| Crystal | Symmetry | System | Theory | Remark | Result |
|---|---|---|---|---|---|
| Y4IrIn | #216 | iridium-site silver, 1 of 4 replaced | r2SCAN | - | substitution energy 1.77 eV |
| Ti5Pt3Ni2Ge5 | #5 | neutral titanium-site vacancy (site 2 of 3), 30-atom supercell, elemental reference states | r2SCAN | - | defect formation enthalpy ΔHf 4.28 eV |
| CsInVCl6 | P312 | - | MACE-MPA-0 (machine-learned potential) | not the ground state | E_form -1.50 eV per atom |
| ZrTi6Sn4 | #12 | tin-site antimony (12-fold site), 1 of 12 replaced | AM05 | - | D(E) averaged from about 0.4 eV below to about 0.4 eV above EF 1.049 states/eV per atom |
| Ta2W3C5 | P-6m2 | - | PET-MAD-S 1.6 (machine-learned potential) | - | second-order elastic constant C44 177.5 GPa; Voigt-Reuss-Hill Poisson ratio ν_VRH 0.220 |
| Mn2Co2SiGe | Pmn21 | - | r2SCAN | - | calculated density 7.263 g/cm³; avg. NN distance rNN 2.360 Å; cell length a 3.760 Å; lattice parameter b 5.861 Å; c-axis lattice parameter 6.816 Å; Si–neighbour distance averaged over the 9 closest atoms 2.430 Å |
| Si5CGe4 | #1 | germanium-site antimony (site 4 of 4), 1 of 12 replaced | rSCAN | - | D(E) averaged from about 0.4 eV below to about 0.4 eV above EF 0.091 states/eV per atom |
| NaHf2VF11 | #12 | - | r2SCAN | - | largest local magnetic moment (spin contribution) 2.426 μ_B |